Computed values

Task: estimate the PBE with spin-orbit coupling result for KTl2AuO2 (Pnnm).
Answer: PBE+SOC band gap 0.42 eV